[PBEsol] In4NAs2P in R3m: minimum optical phonon frequency ω_min at the Γ point (imaginary modes negative) = 32.79 1/cm
[PBEsol] IrPt in R-3m: electronic density of states near the Fermi level (within about 0.2 eV) = 1.232 states/eV per atom, mean Fermi velocity ⟨v_F⟩ = 4.664 10⁵ m/s
[r2SCAN] AlVO4 in F-43m: volume = 21.0 Å^3/atom
[WC] Nb5Ru in P4/mmm: electronic density of states near the Fermi level (within about 0.2 eV) = 0.810 states/eV per atom
[PBEsol] TiSi5C6 in R3: calculated electronic band gap = 1.55 eV
[r2SCAN] MgTaAu2 in Pmmm (remark: without LO-TO splitting): highest optical phonon frequency at Γ = 240 1/cm
[rVV10] KZnCl3 in Cmc21: conduction-band effective mass = 0.46 m_0
[HSEsol] CaPt3B in P4mm: minimum optical phonon frequency ω_min at the Γ point (imaginary modes negative) = 95.75 1/cm
[rVV10] Li2TeIBr5 in Cm, +2% uniaxial strain along [100]: volume = 29.3 Å^3/atom
[HSE06] Ta4AlSi in I422: ΔH_f = -0.47 eV/atom
[MEAM (force field)] CuPt4 in I4/m, biaxially strained by -0.8% in the (001) plane (remark: without LO-TO splitting): highest optical phonon frequency at Γ = 175 1/cm
[HISS+SOC] NaLuRuH6 in F-43m, +6.75% shear strain between [110] and [001]: calculated electronic band gap = 4.64 eV